Computed values

compound; space group; system; functional; theoretical band gap [eV]
AgCl3; R-3m; -; rSCAN; 0.83
Sr2ZnO3; Immm; -; r2SCAN0; 3.43
AlBN2; P-4m2; P = 5 GPa; B3PW91; 4.34
Sc2CF2; P-3m1; -; MS2; 1.19